TM gives MgZnC (space group No. 129) (superlattice with a 1 + 1 repeat) a hole conductivity effective mass (directional harmonic mean) of 0.227 mₑ and a 50th-percentile optical transition energy of 4.300 eV. TASK gives chalcopyrite copper aluminum diselenide a hole conductivity effective mass (directional harmonic mean) of 0.772 mₑ.